[DD-RSH-CAM with spin-orbit coupling] Rb₂InTe₂ [P2₁/c]: theoretical band gap = 2.60 eV
[r2SCAN] Zr4Ga5 [I4/mmm], (411) surface: work function = 3.85 eV
[r2SCAN] Rb2AgNbSe4 [Fddd]: theoretical band gap = 2.07 eV
[r2SCAN] PbZrO₄ [P2/c]: volume = 13.2 Å³ per atom
[r2SCAN] ordered BeTe₀.₆Se₀.₄ [I-4m2]: net moment = 0.00 μB per atom
[HSE06] Cs2AgAlCl6 [Fm-3m]: theoretical least direct gap = 3.77 eV, theoretical band gap with spin-orbit coupling = 3.74 eV
[r2SCAN] magnesium zirconium trioxide [R-3], (20-25) surface plane: surface energy = 1.30 J/m²
[r2SCAN] Sc4FeAl3 [Im-3m]: net moment = 0.07 μB per atom
[r2SCAN] samarium monoaluminate [Pnma]: lattice thermal conductivity along a at 300 K by the Boltzmann equation in r2SCAN = 8.52 W/(m K), lattice thermal conductivity along b at 300 K by the Boltzmann equation in r2SCAN = 7.62 W/(m K), lattice thermal conductivity along c at 300 K by the Boltzmann equation in r2SCAN = 9.93 W/(m K), free path beyond which half of the heat is carried at 300 K by the Boltzmann equation in r2SCAN = 58.7 nm, mean lattice thermal conductivity with one isotope of each element at 300 K by the Boltzmann equation in r2SCAN = 8.80 W/(m K), share of the heat-carrying phonons' scattering that is by four-phonon collisions at 300 K by the Boltzmann equation in r2SCAN = 5.8 %
[r2SCAN+rVV10] Ti₂Si₂O₇ [C2/m]: energy of formation = -3.10 eV per atom
[Boltzmann equation in r2SCAN+U] Al₂VO₅ [Cmcm]: mean width of the phonons, as a share of their frequency, at 300 K by the Boltzmann equation in r2SCAN+U = 8.81 %
[HSE06] Ba₂Cu₂ZrS₅ [C2/m]: volume = 22.4 Å³ per atom